Simulation summary

Formula & Space group & Theory & Average distance from the Al site to its 6 nearest neighbors [Å] \\
\hline
Al2 In3 N6 Sc1 & C2 & r²SCAN & 2.147 \\
ordered Sc0.875Al0.125N & C2/m & PBE & 2.167 \\
Y3Al4N7 & C2/m & r²SCAN & 2.149 \\
Al1 Br1 Cu1 I3 & Cm & PBE+D3(BJ) & 2.707 \\
Al3 Ga2 N6 Sc1 & C2/m & r²SCAN & 2.050 \\